Calculated properties

crystal; space group; system; theory; remark; result
beta-gallium sesquioxide; -; F_{i} center, charge state -1, free-carrier scattering neglected, defect concentration 1 × 10²⁰ cm⁻³, directionally averaged; r²SCAN + T-matrix and Boltzmann transport; "this method missed its lab check on dopants that give free carriers; the defect's scattering is probably a little low; probably a little high, from the phonon mesh"; "relative decrease in lattice thermal conductivity κL at 300 K 14 %; increase in inverse thermal conductivity at 300 K 8.4 m K/kW"
amorphous HfO2 with 6.7 OH/nm²; -; "reaction O-Hf(NMe2)3* + H2O → O-Hf(NMe2)2(OH)* + HNMe2 (co-reactant's ligand exchange; following O-H* + Hf(NMe2)4 → O-Hf(NMe2)3* + HNMe2; the grafted Hf is bonded to one O and one OH of the surface), 1.19 nm² simulation cell"; RPBE//r²SCAN+rVV10; "not checked against measurements; one patch of a glass that a learned potential made"; "energy of adsorption before reaction, with negative values for bound states -0.21 eV; reaction energy from separated reactants to separated products -1.14 eV; reaction energy to the adsorbed product state, referenced to the separated reactants, before desorption -0.88 eV; E_des of the gaseous product -0.26 eV"
amorphous Al2O3 bearing 7.2 OH per nm², with adsorbed SiCl4; -; molecular adsorption, coverage 0.90 nm⁻²; rev-vdW-DF2//r²SCAN+rVV10; "not checked against measurements; one small patch, and a learned potential made the glass; the surface is metastable, as it has a lower form; a bond of the surface opens"; ΔE_ads (negative means binding) -0.63 eV
hafnon (hafnium(IV) silicate); -; V_{O}-V_{O} pair, charge -3, spin 1/2, about C1 symmetry, nucleus: O with 1 Si at 1.62 Å and 2 Hf at 2.09 to 2.26 Å, 2.26 Å from the atom with the most spin; DD-PBE0 on HSE06 geometries; -; "¹⁷O A_iso -7.99 MHz; uniaxial hyperfine constant b of the oxygen-17 nucleus (A∥ = a + 2b) -4.34 MHz; quadrupolar coupling constant χ of oxygen-17 -3.23 MHz; spin density integrated over the atom's Voronoi cell 0.045 electrons"
CH3C(O)CHC(CH2)O(a) → CH2C(O)CHC(CH2)O(a) + H(a) on the Ru(10-15) facet; -; -; harmonic transition-state theory on RPBE//rev-vdW-DF2; -; "log10 of the rate constant of the forward reaction in s⁻¹ at 200 °C 8.5; log10 of the rate constant of the forward reaction in s⁻¹ at 300 °C 9.2; log10 of the rate constant of the forward reaction in s⁻¹ at 400 °C 9.6; 300 °C reverse rate constant per site at unit coverages, log10(k/s⁻¹) 5.4"
CH3C(CH2)CH2_ads → CH3C(CH)CH2_ads + H_ads on aluminum-terminated Al3Ta(110); -; -; harmonic transition-state theory on r²SCAN+rVV10//rev-vdW-DF2; the same calculation in rev-vdW-DF2 missed its lab check on barriers; "log10 of the rate constant of the forward reaction in s⁻¹ at 200 °C -1.2; log10 of the rate constant of the forward reaction in s⁻¹ at 300 °C 1.3; log10 of the rate constant of the forward reaction in s⁻¹ at 400 °C 3.1"
gas-phase dissociation ZnMe(CH2Ph)⁻ → Zn(CH2Ph)⁻ + CH3; -; -; ωB97M-V//ωB97X-D3(BJ); "not checked against measurements; the ion is at best metastable"; fragmentation energy at 0 K 1.56 eV
zinc-blende carborundum; -; Au_{C} center, +3 charge state, excluding phonon scattering by free carriers; HSE06 (partly with r²SCAN force constants) + T-matrix and Boltzmann transport; "the same calculation in r2SCAN missed its lab check on dopants that give free carriers; the defect's scattering is probably a little low; rough, as it's largely extrapolated to long waves; from a small supercell, whose images affect the defect strongly"; kL (300 K, defect conc. 1e21 cm⁻³) 36.7 W/(m·K)
*SiF3I → *SiF2I + *F on the Co/Si-terminated CoSi(100) facet; -; -; harmonic transition-state theory on optB88-vdW//rev-vdW-DF2; "the same calculation in rev-vdW-DF2 missed its lab check on barriers; the path may rise further; only an estimate, as no saddle converged"; "log10 of the rate constant of the forward reaction in s⁻¹ at 200 °C 4.5; log10 of the rate constant of the forward reaction in s⁻¹ at 300 °C 5.8; log10 of the rate constant of the forward reaction in s⁻¹ at 400 °C 6.8; 300 °C reverse rate constant per site at unit coverages, log10(k/s⁻¹) -2.4; log10 of the reactive sticking coefficient at 300 °C -3.9"
2H-tungsten(IV) sulfide; P6_3/mmc; N_{S} center; DD-RSH-CAM; "may be too deep; this method missed its lab check"; "acceptor ionization energy (0/-) 0.37 eV; trap depth Ec − Et (0/-) 1.25 eV"
an extra Mo atom in amorphous WN; -; relaxed from the largest voids, mean over sites; DFT (r2SCAN); "not checked against measurements; a learned potential made the glass"; dissolution energy relative to bulk Mo -0.03 eV
surface reaction CoCl2(ads) + SiH3(ads) → CoCl(ads) + SiH3Cl(ads) on Si-terminated CoSi2(111); -; -; r²SCAN+rVV10//rev-vdW-DF2; this method puts whole depositions too far uphill; surface reaction energy ΔE, each adsorbate in its own cell 0.96 eV
gas-phase dissociative ionization e⁻ + MgH(OiPr) → Mg(OiPr)⁺ (rearranged) + H + 2 e⁻; -; -; CCSD(T)//ωB97X-D3(BJ); not checked against measurements; 0 K thermochemical threshold energy 10.08 eV
a 6-atom W cluster on bare WC(0001), ending in W; -; unreacted with the surface; r²SCAN+rVV10; "this method missed its lab check; a larger cell may hold a lower, longer shape"; energy of the heaped or upright form less the flat-lying form 1.12 eV
amorphous In-Ga-Zn oxide (In:Ga:Zn = 2:2:1); -; O atom (bonded to 1 In, 1 Ga and 1 Zn at 1.80 to 2.08 Å), defect-free, quenched sample 2; HSE06 on r²SCAN geometries; "such values missed their lab check; a learned potential made the glass"; C_Q(¹⁷O) 5.24 MHz
zinc-blende InP; F-43m; Si migration by the vacancy mechanism, path: the lowest for long-range travel, on In's site, paired with a vacancy of In, charge -2; DFT (r2SCAN); this method missed its lab check; "ΔVm (> 0 if the migration barrier rises under compression) -2.8 Å3; minimum ∂Em/∂ε_biax over orientations, (001) plane, tensile strain positive -51 meV/%; dE_m/dε for in-plane biaxial strain, (001) plane (ε > 0 in tension, max. over orientations) 134 meV/%; lowest (signed) strain coefficient of the migration energy among orientations, under uniaxial tension along [110] -25 meV/%; maximum strain derivative of the migration barrier over orientations, uniaxial stress along [110] (tensile strain positive) 70 meV/%"
In-Ga-Zn oxide (amorphous, 5:1:3 metal atomic ratio); -; "Ga atom (bonded to 4 O; 3.35 Å from the defect) at an O vacancy holding one H (charge +1; as H on metal; the missing O was bonded to 1 Ga and 2 Zn; nearest metals Ga at 1.9 Å, Zn at 2.0 Å, Zn at 2.3 Å, In at 3.0 Å and Ga at 3.4 Å)"; DFT (r2SCAN); "not checked against measurements; a learned potential made the glass; without the cell's charged background, about 0.2 eV higher per unit of positive charge; with the core hole its sign may differ"; "initial-state Ga 1s core-level shift (CLS) from the mean Ga binding energy in the defect-free film -0.14 eV; Ga 1s BE shift (initial state only, same atom, defective minus pristine) 0.05 eV"
IrCl2 adsorbed on Al/Ir-terminated IrAl(110); -; -; r²SCAN+rVV10//rev-vdW-DF2; the same calculation in rev-vdW-DF2 missed its lab check; energy of formation from Ir(s), HCl(g) and H2(g) -1.11 eV
InN (indium mononitride); -; Ge_{In} center, q = +1, without phonon-carrier scattering, orientational average; PBEsol (partly with r²SCAN force constants) + T-matrix and Boltzmann transport; "the same calculation in r2SCAN missed its lab check on dopants that give free carriers; the defect's scattering is probably a little low; the host's gap nearly or wholly closes in this functional"; "concentration of defects at which the phonon thermal conductivity at 300 K falls by 10% 9e+18 cm⁻³; concentration of defects at which the phonon thermal conductivity at 300 K falls by 50% 1.9e+20 cm⁻³"
wurtzite AlN with Dy on 25% of the cation sites; -; stress-free, one quasi-random Al36Dy12N48 cell; DFT (LDA); the same calculation in r2SCAN+rVV10 missed its lab check; "high-frequency dielectric constant perpendicular to the c axis 5.44; ε∞ parallel to c 5.54"
B-doped antipolar orthorhombic Pbca ZrO2 with 6.25% B on the cation sites and 1.56% charge-compensating O vacancies on the O sites; -; stress-free, Zr30B2O63 SQS supercell, one configuration; DFT-PBEsol; not checked against measurements; "smallest pseudocubic lattice constant 5.053 Å; bpc (apc ≤ bpc ≤ cpc) 5.059 Å; long-axis lattice parameter of the pseudocubic cell 5.230 Å"
Al3Sc (scandium trialuminide); Pm-3m; unsupported (111) film with a thickness of 0.71 nm, made, 3 atomic layers thick, top surface covered by an ordered oxygen overlayer at 3.5 atoms nm⁻²; DFT (r2SCAN); -; electronic density of states D(EF) per atom of the conducting material 0.491 states/(eV atom)
conversion of AlH(N(CH3)2) adsorbed on Mo(110) into surface-bound Al(N(CH3)2) and one hydrogen adatom; -; -; harmonic transition-state theory on r²SCAN+rVV10//rev-vdW-DF2; the same calculation in rev-vdW-DF2 missed its lab check on barriers; 300 °C reverse rate constant per site at unit coverages, log10(k/s⁻¹) 10.4
an extra Ge atom in amorphous Ta36Si14N50; -; relaxed from the largest voids, mean over sites; DFT (r2SCAN); "not checked against measurements; a learned potential made the glass; the glass settled further at some sites"; dissolution energy relative to bulk Ge 1.28 eV